DFT results

When Ti3Hf2N5 (C2/m) ((001)-plane biaxial strain: -1%) is calculated with SCAN, the D(E) averaged from about 0.2 eV below to about 0.2 eV above EF is 0.393 states/eV per atom.